[GGA-PBEsol] Y4RuIr2 in R-3m, (10-11) surface, 8.1 Å film: density of states within about 0.2 eV of the Fermi level = 0.584 states/eV per atom